DFT results

When Ni5PdV2 (I4/mmm, No. 139) is calculated with LDA (remark: doubtful: it includes the strain energy of another functional's geometry), the formation energy referenced to the Pm-3m phases of VPd3 and VNi3 is 39.26 meV atom⁻¹.